DFT results

When Cu₂InGaO₄ in P6̄m2 is calculated with PBEsol (remark: doubtful: it includes the strain energy of another functional's geometry), the E_form is -1.24 eV atom⁻¹.

We ran MACE-MPA-0 (machine-learned potential) on Fe₂Ni in Fm3̄m and found that its E_form is 0.50 eV atom⁻¹.

When TaNbSe2Te2 in P3m1 is calculated with PBE+D3(BJ), the E_form is -0.59 eV atom⁻¹.

We ran PBEsol on cubic BaSnO3 in Pm-3m (started as R3m) and found that its E_form is -2.31 eV atom⁻¹.

When Nb₃Mo₃Al₂ in R32 is calculated with r2SCAN (remark: doubtful: it includes the strain energy of another functional's geometry), the E_form is -0.26 eV atom⁻¹.

When ZrC in P63mc is calculated with MACE-MPA-0 (machine-learned potential), the E_form is -0.32 eV atom⁻¹. Experiment gives ZrC (Fm-3m) a formation enthalpy of -45 kcal/mol (298 K).

We ran PBE+D3 on InGaS₂ in R3m and found that its E_form is -0.69 eV atom⁻¹.

When HoCuMnSn₂ in P4/nmm is calculated with PBE, the E_form is -0.23 eV atom⁻¹.

We ran PBE on AgAlNCl in R3m (remark: doubtful: it includes the strain energy of another functional's geometry) and found that its E_form is 0.18 eV atom⁻¹.

We ran PBEsol on RuFe in Cmmm (remark: doubtful: it includes the strain energy of another functional's geometry) and found that its E_form is 0.32 eV atom⁻¹.

When Fe₂Co₃Ni₃ in P4̄m2 is calculated with PET-OMat-S (machine-learned potential), the E_form is -0.04 eV atom⁻¹.

We ran PET-OMAD-S (machine-learned potential) on ZnPbSSe in P3m1 and found that its E_form is -0.47 eV atom⁻¹.

When AlAsO4 in P3221 is calculated with PBEsol, the E_form is -2.03 eV atom⁻¹. In experiments on it, the formation enthalpy is -1431.1 kJ/mol, or -2.4721 eV/atom (298.15 K).

When Tb2Cr3Ru in Ama2 is calculated with PBE, the E_form is 0.13 eV atom⁻¹.

When Li₂CaSiO₄ (lithium calcium silicate) in I4̄2m is calculated with BLYP (remark: doubtful: it includes the strain energy of another functional's geometry), the E_form is -2.80 eV atom⁻¹.

When Ba₂Ti₂N₃F₃ in Cm is calculated with PBE, the E_form is -2.10 eV atom⁻¹.